Simulation summary

| crystal | symmetry | case | method | result |
|---|---|---|---|---|
| Mn2Ga2Ge | #164 | (10-10)-oriented surface, 10.6 Å slab | HSE | electronic DOS in a window of about ±0.2 eV centered on the Fermi energy 0.312 states/eV per atom; spin polarization ratio near the Fermi energy -8.51 %; highest spin magnetic moment among all atomic sites 3.933 μB |
| CaNiSb2 | P4/nmm | (100) surface, 6.5 Å film | GGA-PBEsol | electronic DOS in a window of about ±0.2 eV centered on the Fermi energy 0.723 states/eV per atom |
| RhNi2Te6 | P-31m | (11-20) surface, 13.4 Å film | r²SCAN | electronic DOS in a window of about ±0.2 eV centered on the Fermi energy 0.481 states/eV per atom |
| MgNi2Al | #123 | (110)-oriented surface, 4.1 Å slab | HSEsol | electronic DOS in a window of about ±0.2 eV centered on the Fermi energy 0.468 states/eV per atom |